MgLaZn2Cd (I-4m2, no. 119); r²SCAN; (ρλ)_c: 16.61 10⁻¹⁶ Ω m²
RbCl2 (I4/mmm, no. 139); mBEEF; atomic volume: 37 Å^3/atom
Pt2Rh3Al5 (P4/mmm, no. 123); r²SCAN; enthalpy of formation: -1.1 eV per atom
Ta2SiB (P6_3/mmc, no. 194); PET-OMat-S (machine-learned potential); modulus of rigidity (Hill average): 102.5 GPa; E_Hill: 263.1 GPa; elastic stiffness c11: 288.1 GPa; elastic stiffness c12: 118.8 GPa; elastic stiffness c13: 179.4 GPa; elastic stiffness c33: 307.7 GPa
HfNbCr4 (F-43m), -1.5% biaxial strain in the (110) plane; HSE06; electronic DOS in a window of about ±0.2 eV centered on the Fermi energy: 0.394 states/eV per atom; energy relative to the unstrained structure: 6.763 meV atom⁻¹; average of the two in-plane principal stresses (tension taken as positive): -5.326 GPa
LaTaN2O (Fmm2, no. 42); r²SCAN; directionally averaged hole effective mass (harmonic mean): 1.889 m_e
La3Zn2 (Immm); PET-OMat-S (machine-learned potential); atomic volume: 29 Å^3/atom
TaCo2Cu (P4/mmm, no. 123); SevenNet-l3i5 (machine-learned potential); lowest zone-center optical phonon frequency (negative if imaginary): 110.1 cm-1
ordered BeSe0.75S0.25 (Amm2, no. 38); MACE-MPA-0 (machine-learned potential); atomic volume: 18 Å^3/atom
fluorite CaF2, uniaxial strain ∥ [111]: -1.5%; PBEsol; energy relative to the unstrained structure: 1.017 meV atom⁻¹; uniaxial stress (+ tensile, − compressive): -1.383 GPa
Zn6SSeTe4 (P3m1, no. 156); PBEsol; elastic stiffness c13: 31.73 GPa; elastic stiffness c33: 108.8 GPa; elastic stiffness c44: 20.67 GPa; VRH Poisson's ratio: 0.303; longitudinal sound speed in the polycrystalline material: 3.996 km s⁻¹; speed of sound (shear waves, polycrystal): 2.123 km s⁻¹
Pd6HfSn (Fm-3m, no. 225); HSE06 (remark: doubtful: it includes the strain energy of another functional's geometry); mixing enthalpy with respect to Pm-3m Pd3Sn and Pm-3m Pd3Hf: 11.66 meV atom⁻¹
ZnGePAs (R3m, no. 160); HSE06; electronic DOS in a window of about ±0.2 eV centered on the Fermi energy: 0.014 states/eV per atom; modulus of rigidity (Hill average): 42.03 GPa; E_Hill: 104.4 GPa; elastic stiffness c11: 143.0 GPa; elastic stiffness c12: 49.41 GPa; elastic stiffness c13: 25.54 GPa
In2Al4P3Sb3 (P3m1); PBEsol; effective mass of electrons: 0.08 m_e
half-Heusler ScPdSb, biaxial ε∥ = +0.5%, (001) plane; r²SCAN; mass density: 7.057 g/cm3; ⟨dNN⟩: 2.753 angstrom; shortest bond length from Sc to its first coordination sphere: 2.753 angstrom; d_max from Sc to its first coordination shell: 2.753 angstrom; relative change in the (001) interplanar spacing: -0.507 %
ordered In2.5Ga0.5S4 (I-4, no. 82), at a pressure of 4 GPa; HSE06; calculated E_gap: 0.0 eV